Simulation summary

polar orthorhombic (Pca21) HfO2 with N on 3.12% of the anion sites and compensating vacancies on 1.56% of the O sites, (111) film at 0% biaxial strain, Hf32O61N2 cell by HSE06 on r2SCAN+rVV10 geometries (remark: not checked against measurements) => theoretical band gap (counting any defect levels) 4.79 eV
adsorbed cyclo-CCCCHCHCH on the (321) surface of molybdenum by RPBE//rev-vdW-DF2 (remark: the same calculation in rev-vdW-DF2 missed its lab check) => formation energy (against CH4(g) and H2(g)) 7.46 eV
gas-phase ion-pair formation e⁻ + SiCpCl2 → SiCpCl⁺ + Cl⁻ + e⁻ by CCSD(T)//ωB97X-D3(BJ) (remark: not checked against measurements) => thermochemical threshold energy at 0 K 7.17 eV
gas-phase dissociation GeH2Et2 → GeHEt2 + H by B2GP-PLYP-D3(BJ)//ωB97X-D3(BJ) (remark: not checked against measurements) => bond dissociation energy at 0 K 3.54 eV